Tetrakis(dimethylamido)hafnium adsorbed on a full inhibitor layer of (dimethylamino)dimethyl(3,3,3-trifluoropropyl)silane (bound by SiMe2(C2H4CF3)(NMe2) + H* → SiC5H10F3* + C2H7N; 1.7 per nm²) on amorphous HfO2 with 6.7 OH/nm² (at a gas pressure of 10 Pa, in a 1.19 nm² simulation cell) was studied in transition-state theory on ωB97M-V//r2SCAN+rVV10 (remark: not checked against measurements; one patch of a glass that a learned potential made; with estimated vibrations), where its log10 of the equilibrium fractional coverage by the intact molecule, ignoring reactions (250 °C) equals -7.4.